Simulation summary

gaseous Mg(NMe2)⁻, singlet, anion of: (dimethylamido)magnesium by ωB97X-D3(BJ) -> Hirshfeld charge of the magnesium atom -0.39 e, Hirshfeld partial charge of the N(CH3)2 ligand -0.61 e
the reaction CH2CH* → CH2C* + H* on Mo/Si-terminated tetragonal MoSi2(110) by optB88-vdW//rev-vdW-DF2 (remark: the same calculation in rev-vdW-DF2 missed its lab check) -> reaction barrier measured from the adsorbed reactant 0.59 eV
amorphous phase of InGaZnO4 (3 K/ps quench), Ga atom (neighbours O at 1.91, 1.92, 2.01 and 2.03 Å; H at 1.61 Å; nearest metal Ga at 2.93 Å; 1.61 Å from the defect) at an O vacancy holding two H (charge +2; as one H on metal and a hydroxyl; the missing O was bonded to 3 Ga; nearest metals Ga at 1.6 Å, Ga at 2.1 Å, Ga at 2.7 Å, Ga at 2.9 Å and In at 3.4 Å) by r2SCAN (remark: not checked against measurements; a learned potential made the glass; includes a lasting rearrangement of the glass; without the cell's charged background, about 0.2 eV higher per unit of positive charge; with the core hole its sign may differ) -> Ga 1s binding energy shift without final-state effects, relative to the Ga average in the defect-free film 0.26 eV, change in the atom's initial-state Ga 1s binding energy on introducing the defect -0.07 eV
N interstitial at the asymmetric 70° (10 -6 -4 1)/(8 -6 -2 -9) grain boundary in hcp Ru, site no. 118 of 130 in order of increasing energy from a machine-learning potential, 0.99 solutes per nm² by r2SCAN (remark: not checked against measurements) -> segregation energy relative to the most stable bulk Ru site (negative = bound) -0.21 eV